Calculated properties

Bi2PdZrO6 (space group C2, monoclinic), point defect v_Bi | r²SCAN with HSE06 band edges (remark: further charges may be stable) | unpaired electron number in the q = -2 state: 1 | unpaired electron number in the q = -3 state: 0.00
LiTaO2 (space group P63/mmc, hexagonal), point defect v_Ta | r²SCAN with HSE06 band edges | unpaired electron number in the q = +1 state: 0.00 | unpaired electron number in the q = 0 state: 1 | unpaired electron number in the q = -1 state: 2